Calculated properties

formula & case & method & remark & result \\
\hline
an isolated pair of neutral F and La atoms & lowest electronic state found, classical scattering by the repulsive part of the potential, by centre-of-mass energy & scalar-relativistic PBE0 & not checked against measurements & momentum-transport cross section for collisions at 100 eV 3.11 Å²; momentum-transport cross section for collisions at 300 eV 1.98 Å²; momentum-transport cross section for collisions at 1000 eV 0.994 Å² \\
free pair of neutral magnesium and nickel atoms & lowest electronic state found, classical scattering by the repulsive part of the potential, by centre-of-mass energy & scalar-relativistic LDA & not checked against measurements & momentum-transport cross section for collisions at 100 eV 2.73 Å²; momentum-transport cross section for collisions at 300 eV 1.63 Å²; momentum-transport cross section for collisions at 1000 eV 0.776 Å²; momentum-transport cross section for collisions at 3000 eV 0.357 Å² \\